First-principles data

Crystal & Space group & System & Functional & Result \\
\hline
In2SnTe3 & Immm & - & r2SCAN+rVV10 & calculated band gap 0.00 eV \\
NaGa3SnP4 & P3m1 & temperature: 300 & Boltzmann equation in r2SCAN+rVV10 & mean lattice thermal conductivity at 300 K by the Boltzmann equation in r2SCAN 8.74 W/(m K); lattice thermal conductivity in r2SCAN with dispersion forces at 300 K in the worst direction 1.88 W/(m K); ratio of the lattice thermal conductivity in r2SCAN with dispersion forces at 300 K in the best direction to that in the worst 6.5; mean width of the phonons, as a share of their frequency, in r2SCAN with dispersion forces at 300 K 1.0 %; share of the lattice thermal conductivity that is tunnelling between modes at 300 K by the Boltzmann equation in r2SCAN 0.79 % \\
InGeAsSe & R3m & - & HSE06+D3 & volume 25.4 Å³/atom \\
CaHfNi2Sb2 & I-42d & temperature: 300 & r²SCAN & lattice thermal conductivity along c at 300 K by the Boltzmann equation in r2SCAN 4.36 W/(m K) \\
LiCuIn2Te4 & I-42m & - & r2SCAN+rVV10 & bulk modulus 39 GPa \\
Li2GeAs2 & Fdd2 & - & r2SCAN+rVV10 & bulk modulus 43 GPa \\
CsKAs & P4/mbm & (110) surface & r2SCAN+rVV10 & work function 1.91 eV \\
MgZr4N6 & C2/m & - & r²SCAN & density 5.58 g/cm³; energy above competing phases 2 meV/atom; cohesive energy 6.57 eV/atom \\